Within transition-state theory on rev-vdW-DF2//r2SCAN+rVV10, diethylzinc adsorbed on a full inhibitor layer of aniline (bound by aniline + OH* → C6H6N* + H2O; 4.2 per nm²) on a-HfO2 slab with 6.7 surface OH per nm² (1.19 nm² cell) (remark: not checked against measurements; one patch of a glass that a learned potential made; with estimated vibrations) is found to have a log10 of the rate coefficient for molecular desorption in s⁻¹ at 150 °C of 12.8.